DFT results

| Formula | Space group | Case | Method | Remark | Result | measured |
|---|---|---|---|---|---|---|
| tetragonal Fe3CoPt4 | P4/mmm | - | r²SCAN | - | calculated E_gap 0.00 eV | - |
| tetragonal Ta7Mo | P4/mmm | +2% isotropic strain within the (001) plane | PBEsol | - | volume 17.6 Å³/atom | - |
| orthorhombic Hf2FeSi | Pmmn | - | HSE06 | - | calculated E_gap 0.00 eV | - |
| monoclinic Cu4NiSn | C2 | same cell size and shape as Cu4AuSn | TM | - | DOS near E_F (about ±0.2 eV) 0.434 states/eV per atom | - |
| hexagonal CoCuAl6 | P-6m2 | - | MACE-MPA-0 (machine-learned potential) | - | ΔH_f -0.16 eV/atom | - |
| tetragonal Ta2FeIr2NiZn2 | P-4m2 | - | PBEsol | - | volume 13.8 Å³/atom | - |
| cubic vanadium monoxide | F-43m | - | r²SCAN | not the ground state | ΔH_f -1.96 eV/atom | VO (face-centred cubic, Fm-3m): formation enthalpy -431.8 kJ/mol, or -2.238 eV/atom (298 K) |
| tetragonal Ca3Sc2O6 | I4/mmm | same cell size and shape as Ca3Al2O6 | r²SCAN | - | hole effective mass (harmonic mean over directions) 1.093 mₑ | - |